Calculated properties

formula; symmetry; system; functional; mean electron effective mass [m_e]
GaB5N3P3; P-6m2; at 1.5 GPa; rev-vdW-DF2; 0.36
AlLaLu2O6; No. 87; -; PBE+rVV10L; 0.34